ZrMgN2(1 0 1) surface in I41/amd, t_film = 8.0 Å by r2SCAN+SOC → electron affinity (EA) 2.4 eV
Al3Ga2As3Sb2 in Imm2, neutral Al vacancy (next to 4 Sb), 30-atom supercell by HSE06 → computed largest spacing between adjacent energy levels near the Fermi level 0.673 eV, computed electronic gap between occupied and empty levels 0.000 eV
CuBaN in P42/mmc, neutral Cu vacancy, pure-element reservoirs, 24-atom supercell by AM05 (remark: doubtful: it includes the strain energy of another functional's geometry) → E_f 1.0 eV
Zr3N in R-3c by MACE-MPA-0 (machine-learned potential) (remark: without LO-TO splitting) → highest phonon wavenumber at q = 0 (without LO–TO splitting) 471 1/cm
GaZn2PN4 in Pmn21 by HSE06 → elastic-constant Debye temperature T_D 664.5 K
TlCs2As in Amm2 by r²SCAN → formation energy from the elements -0.4 eV/atom
Ba4Ga6Al8SiGe in I-42m by PBEsol → computed energy gap 0.0 eV
Mg2RaS3 in Immm, As dopant on a S site (6-fold site), 1-in-27 replacement by HSE06 → net spin magnetisation per cell 1 μ_B, maximum spin magnetic moment on a single atom 0.439 μ_B